Compound	Space group	Theory	Cell volume per atom [A^3/atom]
tetragonal BiNa	P4/mmm	r²SCAN+rVV10	27.6